RPBE run on Si substituting for Mo at the Σ5 (310)[001] symmetric tilt grain boundary in bcc Mo, 52-site bicrystal, 5.2 Å wide at its narrowest, GBs every 13 Å, one Si atom per 0.31 nm² of GB, strained along the GB normal at 0 K with lateral lattice constants fixed, ε = 0 at the pristine bicrystal length, positive = tensile (remark: not fully relaxed) finished: normal stress σ at a strain of 11.25% = 17.6 GPa, normal stress σ at a strain of 12% = 16.6 GPa
DFT-PBEsol run on Bi substituting for Cu at the Σ5 (210)[001] symmetric tilt grain boundary in fcc Cu, one Bi atom per 0.14 nm² of boundary, pulled along its normal at 0 K with the lateral lattice held, 30-site bicrystal 3.6 Å across at its narrowest with boundaries 12 Å apart, strain counted from the clean bicrystal's length, tension positive finished: normal stress σ at a strain of 0% = -15.4 GPa, normal stress σ at a strain of 3% = -8.0 GPa, normal stress σ at a strain of 6% = -1.9 GPa, normal stress σ at a strain of 9% = 2.7 GPa, normal stress σ at a strain of 12% = 6.0 GPa, normal stress σ at a strain of 15% = 8.5 GPa
RPBE run on Pb segregated to a substitutional site at the Σ5 (210)[001] STGB in fcc Al, 32-site bicrystal, 4.0 Å wide at its narrowest, GBs every 15 Å, one Pb atom per 0.18 nm² of GB, strained along the GB normal at 0 K with lateral lattice constants fixed, ε = 0 at the pristine bicrystal length, positive = tensile finished: normal stress σ at a strain of 0% = -5.3 GPa, normal stress σ at a strain of 3% = -2.2 GPa, normal stress σ at a strain of 6% = 0.4 GPa, normal stress σ at a strain of 9% = 2.3 GPa, normal stress σ at a strain of 12% = 3.3 GPa, normal stress σ at a strain of 15% = 4.1 GPa
RPBE run on the Σ5 (210)[001] symmetric tilt grain boundary in fcc Ir, pulled along its normal at 0 K with the lateral lattice held, 30-site bicrystal 3.9 Å across at its narrowest with boundaries 13 Å apart, 450 eV cutoff, strain counted from the clean bicrystal's length, tension positive (remark: not fully relaxed; a rearranged structure's, as it has already given way in part) finished: normal stress σ at a strain of 9% = 16.0 GPa
DFT-r2SCAN run on Σ7 (321)[-111] symmetric tilt grain boundary in bcc W, laterally clamped tension normal to the boundary at 0 K, bicrystal with 60 sites, least width 5.5 Å, boundary spacing 13 Å, 520 eV energy cutoff, clean bicrystal length as gauge length, tension counted positive (remark: not fully relaxed) finished: normal stress σ at a strain of 12% = 19.1 GPa